Formula & System & Theory & Remark & ⟨ICOHP⟩ of intact Ir–Ir back bonds, before modification, surface Ir sites taking up 1 added I [eV] & ⟨ICOHP⟩ of intact Ir–Ir backbonds, after modification, surface Ir with 1 added I [eV] \\
\hline
initially bare Ir(100), after adsorbing 0.9 I per nm² & 1.18 nm² cell & r2SCAN+rVV10 & from a provisional projection & -1.62 & -1.52 \\